Simulation summary

Compound & Space group & Case & Functional & Remark & Result \\
\hline
vitreous Hf2Si2O5N2 & - & one He atom, at one cell's bottleneck, in a ring of 3 Hf, 2 Si, 2 N and 3 O atoms, centred 1.93 Å from the nearest atom of the undisturbed glass, closest contact He to O 2.08 Å & r²SCAN on r²SCAN+rVV10 geometries & not checked against measurements; a learned potential made the glass & permeation energy barrier ΔE_perm (top of the easiest pathway through the glass, with the free gas as zero) 0.90 eV; diffusion barrier (highest point on the lowest-barrier path through the glass, relative to the lowest-energy site) 0.86 eV \\
MgO & - & point defect Au_Mg, charge +2, spin 1/2, about D4h symmetry, nucleus: Au with 6 O at 2.02 to 2.21 Å, part of the defect and with the most spin & HSE & transition-metal guests' couplings missed their lab check; the orbital term is left out, and may be large & A_iso(¹⁹⁷Au) -73.2 MHz; ¹⁹⁷Au anisotropic hyperfine coupling b (A∥ = a + 2b) 17.3 MHz \\
bare α-Al2O3(0001) & - & surface Al atom (bonded to 3 O, and to F of the adsorbate; 0.3 Å above the adsorbate-free surface's top heavy atom; one of 3 alike) beside the adsorbed product of the step WF5* → WF4* + F* (earlier: WF6 dissociates at its bond to F), coverage 0.73 per nm² & r²SCAN on r²SCAN+rVV10 geometries & the product may have lower forms & net Bader charge of the aluminum atom in the ground state 2.48 e; Bader charge on core-ionised Al, counting the hole's positive charge 2.98 e; initial-state Al 2p3/2 CLS range over like atoms (max − min) 1.04 eV \\
CH3* on Al-terminated Al3Ta(110) precovered by C2H5* at 2.9 nm⁻² & - & 1.4 nm² of surface per periodic cell & rev-vdW-DF2 & this method missed its lab check on clean surfaces & adsorption energy (negative values indicate binding) -1.96 eV; change in adsorption energy relative to the clean surface (positive = weaker binding) 0.17 eV \\
Si2CN4 & Aea2, orthorhombic & point defect Mo_i, atoms exchanged with reservoirs of the pure elements & HSE & a lower state may be missing; a hybrid suits this metal reservoir poorly; not checked against measurements & formation energy ΔEf with the Fermi level at the center of the bandgap 2.95 eV; preferred defect charge q with the electron chemical potential at mid-gap 0.00 e; formation energy in the +3 charge state with the Fermi level at the valence band maximum -1.61 eV; formation energy in the +2 charge state with the Fermi level at the valence band maximum -0.71 eV; formation energy in the +1 charge state with the Fermi level at the valence band maximum 0.74 eV; formation energy in the 0 charge state with the Fermi level at the valence band maximum 2.95 eV \\
wurtzite CdSe & P63mc, hexagonal & point defect Bi_Se & HSE & not checked against measurements & most positive stable charge state 3 e; lowest stable defect charge state -1 e \\
amorphous In-Ga-Zn oxide (In:Ga:Zn = 2:3:1) & - & O atom (bonded to 2 In and 2 Ga; 3.03 Å from the defect) at interstitial H (charge +1; as a hydroxyl; nearest metals Ga at 2.4 Å, Ga at 2.7 Å, Ga at 2.7 Å, Ga at 3.4 Å and In at 3.5 Å) & HSE06 on r²SCAN geometries & such values missed their lab check; a learned potential made the glass & electric quadrupole coupling constant C_Q of the O-17 nucleus -3.89 MHz \\
gaseous As(SH) & - & name: (sulfanyl)arsenic & binary-encounter-Bethe (BEB) theory on G0W0 levels//ωB97X-D3(BJ) & this method missed its lab check & maximum total ionisation cross section by electron impact 8.78 Å² \\
V_N near the SiO2/GaN(1-100) interface & - & GaN side of interface 1, depth 1.7 Å, 4 Ga first neighbours & HSE & one site in one model; the defect moves or rebonds away from this site; includes a wider rearrangement of the stack; its rebonding leaves an atom further out short of a bond; this method missed its lab check & Hubbard U of the defect level, U_eff, with q = +2 as the middle charge state 0.17 eV \\
the reaction CH3NH* → CH2NH* + H* on NiSi(010) & - & - & non-spin-polarized r²SCAN+rVV10//rev-vdW-DF2 & the same calculation in rev-vdW-DF2 missed its lab check; these minima needn't be the lowest & forward barrier height from the neighboring reactant-side minimum to the saddle point 0.526 eV; intrinsic reverse barrier from the local minimum adjoining the transition state on the product side 0.017 eV \\
isolated Ge adatom on the bare GaAs(110) surface & - & - & r²SCAN+rVV10 & - & shortest distance to an Ga atom at the transition state of the lowest-barrier hop 2.60 Å; height above the topmost atom of the clean surface at the saddle point of the lowest-barrier hop 1.34 Å; atoms-in-molecules (AIM) charge at the saddle point of the minimum-barrier hop 0.21 e; absolute Hirshfeld spin moment of the adatom at the saddle point of the easiest hop 0.05 μB \\
wurtzite CdS & - & point defect Gd_Cd, optimal growth conditions for doping, Gd at -3.68 eV and Cd at 0 eV on a chemical-potential scale where the pure elements are 0 & r²SCAN+rVV10 with HSE06 band edges & the guest's 4f shell is frozen; not checked against measurements & formation energy in the +1 charge state with the Fermi level at the valence band maximum -0.75 eV; formation energy ΔEf with the Fermi level at the center of the bandgap 0.36 eV \\
h-BN & P63/mmc, hexagonal & Mg_B–H_i pair, at the measured lattice, charge -1, spin 1/2, about Cs symmetry, nucleus: N with 2 B at 1.39 to 1.40 Å and 1 Mg at 1.95 Å, 3.97 Å from the atom with the most spin, mean of 2 alike & HSE & this charge is never the stable one & ¹⁴N HFC principal value Aii (lowest in magnitude) 0.67 MHz; principal component of A(¹⁴N) with the second-largest magnitude 0.69 MHz; largest-magnitude principal component of the nitrogen-14 hyperfine interaction 1.23 MHz; core polarisation term of the ¹⁴N isotropic HFCC -0.05 MHz \\
amorphous phase of In-Ga-Zn-O with 3:2:1 cation stoichiometry & - & In atom (bonded to 6 O at 2.10 to 2.22 Å), defect-free quenched configuration #7 & HSE06 on r²SCAN geometries & such values missed their lab check, which had only other elements; a learned potential made the glass; the sign means little, as η is near 1 & indium-115 quadrupolar coupling C_Q -134 MHz \\
Si(100)-(2×1) surface with all dimers doubly occupied by Br (one per dimer atom) & - & one impact of a neutral 50 eV Ar atom, incident at 55° from the normal, on a line that passes 1.80 Å from Br 2.1 Å above the top and 1.84 Å from Br 2.1 Å above the top, slab at 0 K & r²SCAN molecular dynamics & not checked against measurements; one trajectory, not a mean & residual broken-bond count in the slab 0.00 \\
bare Ru(0001) & - & C atom (bonded to 4 C; C-C 1.52 to 1.54 Å) of intact adsorbed 2,2,6,6-tetramethyl-3,5-heptanedione (enol), coverage 0.63 per nm² & r²SCAN on r²SCAN+rVV10 geometries & - & net Bader charge of the carbon atom in the ground state 0.11 e; Bader charge on core-ionised C, counting the hole's positive charge -0.98 e; adsorbate Bader electron gain in the core-hole state (overstates charge transfer) 0.60 \\
SiO2 on Si(001) (model 3) & - & O atom (bonded to 2 Si at 1.62 to 1.64 Å with an angle of 144°; 4.1 Å from the defect's centre; 0.6 Å into the amorphous SiO2 from the interface) at a Si vacancy with added H (charge 0; spin moment 1 μB; 3.0 Å into the Si from the interface) in a stack & HSE06 ΔSCF & atoms' shifts narrowly missed their lab check; one small model of the interface; the mean of any spin-split line; atoms move off their sites & O 1s CLS vs. the same atom with the defect absent 0.04 eV \\
monoclinic HfO2 & - & Sn_Hf–Zr_Hf pair, charge -1, spin 1/2, about C1 symmetry, nucleus: O with 3 Hf at 2.10 to 2.21 Å and 1 Sn at 2.35 Å, 2.35 Å from the atom with the most spin & HSE & this charge is never the stable one & atomic p spin population ρp (PAW sphere) 0.029 electrons \\
CuCl(110) & - & ligand transfer Cl* + BBr3 → Br* + BClBr2, which hands Br to a top Cu atom (originally bonded to 3 Cl), 1.60 nm² cell & RPBE//r²SCAN+rVV10 & r2SCAN+rVV10 missed its lab check on barriers; includes a rearrangement after desorption; the ligand ends on another atom; the whole slab distorted, so it may not be the real surface & largest cumulative energy rise from any state to a later one on the reaction and desorption pathway 0.89 eV \\
the aqueous cleavage of the Si-O bond of SiF3-OSn(OH)3 (a cluster model of a silicate of Sn) by HF2⁻ & - & 3 further explicit waters, etchant at 1 mol/L, a second alternative to the lowest path found, associative path & PBE0-D3(BJ)/SMD//B3LYP-D4 & this method missed its lab check; the metal has fewer neighbors than in many solids, so may react far more easily than its film; the metal may hold too few waters; forms with a further bridge, which can be much lower, were left out & ΔG‡(25 °C, largest rise from reactants or any earlier minimum) 41.3 kJ mol⁻¹ \\
splitting of surface-bound H2O2 into 2 surface-bound OH fragments on iridium(111) with a pre-existing chlorine coverage of 7.8 atoms per nm² & - & 1.03 nm² of surface per periodic cell & RPBE//rev-vdW-DF2 & the saddle has no imaginary mode on a rigid slab; the layer rearranges into a higher form than its reference, and a lower one may exist; the search may have missed a lower arrangement of the layer; any barrier to entering the layer is left out; the saddle is mainly another motion than the bond's breaking & transition-state energy relative to the gas-phase reactant 0.50 eV \\
all-amorphous SiO2-on-InGaZnO4 stack & - & In atom (bonded to 5 O at 1.98 to 2.42 Å; 4.8 Å from the defect's centre; 0.6 Å into the amorphous SiO2 from the interface) at an O vacancy with added S (charge +6; 2.8 Å into the amorphous InGaZnO4 from the interface) in a stack & r²SCAN ΔSCF on HSE06 geometries & atoms' shifts narrowly missed their lab check; one small model of the interface; includes a wider rearrangement of the stack; an unsure alignment; atoms move off their sites; the passivant doesn't stay bonded at the defect; includes this model's interface dipole & In 3d binding energy shift relative to the average inside the defect-free amorphous InGaZnO4 1.29 eV \\
beta-Ga2O3 & - & vanadium atom occupying a gallium lattice site, at the Ga site with 4 O neighbors (average distance 1.84 Å), spin moment 0 μB in the +2 charge state and 1 μB in the +1 charge state, with the +1 charge state in a metastable structure & DD-r²SCAN & such barriers missed their lab check, and real ones can be far lower & classical electron-capture energy barrier from the crossing of the configuration-coordinate curves, initial charge +2 0.58 eV; Marcus barrier for conduction-band electron capture by the +2 charge state 0.58 eV \\
Q³ α-cristobalite SiO2(101) surface (4.9 SiOH nm⁻²) & - & band of the Si-O stretch of OH bonded to Si (mixed with the motion of the slab's own bonds; the lower in wavenumber of 2 such; one mode per cell) at the reacting site after the step O-SiMe3* + HfCl4 → O-HfCl3* + SiMe3Cl (earlier: SiMe3(NMe2) binds at O-H and loses NMe2 as HNMe2), cell covering 1.6 square nanometres & rev-vdW-DF2 & not checked against measurements; the product may have lower forms & infrared band strength per cell for out-of-plane polarisation 41 km/mol \\